| Compound | Symmetry | System | Method | Remark | Smallest-magnitude principal component of the indium-115 hyperfine interaction [MHz] | Intermediate-magnitude principal value of the ¹¹⁵In hyperfine tensor [MHz] | ¹¹⁵In HFC tensor principal value of greatest magnitude [MHz] |
|---|---|---|---|---|---|---|---|
| bixbyite In2O3 | Ia-3 | Mg on In's site next to Zn on In's site, charge -1, spin 1/2, on the In site with 6 O at a mean 2.18 Å and the In site with 6 O at a mean 2.19 Å, about C1 symmetry, nucleus: In with 6 O at 2.13 to 2.25 Å, 4.8 Å from the atom with the most spin | HSE06 hybrid DFT | this charge is never the stable one; the isotropic part lacks core polarization | -19.7 | -23.3 | -23.4 |